Calculated properties

r²SCAN run on MgZn3Se4 (P-43m) finished: average volume per atom = 24 Å³ per atom
HSE run on cubic yttrium(III) oxide, pair made of Y-site Ge and a vacancy on the O sublattice finished: E_bind for Fermi level at the host's own trapped hole's level (positive if bound) = 0.62 eV, E_bind for E_F at midgap (positive if bound) = 0.84 eV, E_bind for neutral defects (positive if bound) = 2.34 eV
r²SCAN run on NdB4 (P4/mbm), (100) surface, ending in NdB over B finished: tensile surface stress τ averaged over in-plane directions = 1.6 N/m
r²SCAN run on Ag2GeS3 (Cmc21, No. 36), interchange of one Ag atom and one Ge atom, charge: 0 finished: energy cost of swapping two nearby atoms = 2.40 eV
r²SCAN run on LaY4In5 (P4/mmm), (001) surface, ending in half a plane of La over In finished: work function φ = 2.1 eV
r2SCAN with HSE06 band edges run on Pb6B10O21 (P-1, No. 2), Pb-site Bi, 2i, frac. coords. 0.24 0.26 0.06, growth conditions minimizing the defect's E_form (remark: further charges may be stable) finished: defect formation energy ΔH_D,q (q = +1, E_F = E_V) = -1.91 eV, defect formation energy ΔH_D,q (q = 0, E_F = E_V) = 1.18 eV, defect formation energy ΔH_D,q (q = -1, E_F = E_V) = 4.86 eV
r2SCAN+rVV10 run on Bi2Te2Se0.733S0.267 (R-3m, No. 166), random substitutional alloy finished: E_f = -0.3 eV/atom
r2SCAN+rVV10 with HSE06 band edges run on CsTbZnSe3 (Cmcm), Zn vacancy finished: zero-phonon line (ZPL) for electron capture at q = -1 = 1.94 eV, lattice reorganization energy λ (e⁻ capture, initial q = -1) = 0.63 eV, average phonon energy ⟨ħω⟩ for electron trapping at a defect of charge -1 = 15 meV, lower-bound Huang-Rhys factor for capture of an electron by the defect with charge -1 = 41.1, classical barrier for nonradiative electron capture in the -1 charge state = 0.68 eV, PL band maximum ħω_max for radiative capture of a CBM electron in charge state -1 = 1.31 eV
HSE run on indium gallium zinc oxide (P2/m, No. 10), pair made of Zn-site Li and a F interstitial defect, long-range-ordered alloy (remark: Li_Zn–F_i can rearrange into a lower defect) finished: charge-state transition level (1−/2−) referenced to the VBM = 1.49 eV, charge-state transition level (1−/2−) under the CBM = 1.49 eV
HSE run on zinc-blende magnesium sulphide, S-site P finished: charge-state transition level (3+/1+) referenced to the VBM = 0.88 eV, charge-state transition level (3+/1+) under the CBM = 3.65 eV, charge-state transition level (1+/0) referenced to the VBM = 1.34 eV, charge-state transition level (1+/0) under the CBM = 3.18 eV, charge-state transition level (0/1−) referenced to the VBM = 2.10 eV, charge-state transition level (0/1−) under the CBM = 2.42 eV
r2SCAN with HSE06 band edges run on YZnAsO (P4/nmm, No. 129), Y-site Zr (remark: further charges may be stable) finished: photoluminescence linewidth at 300 K for recombination of a valence-band hole with the defect in charge state 0 = 0.35 eV
r2SCAN with HSE06 band edges run on BaZnPF (P4/nmm, No. 129) finished: n-type Fermi-level limit below the conduction band edge = -0.32 eV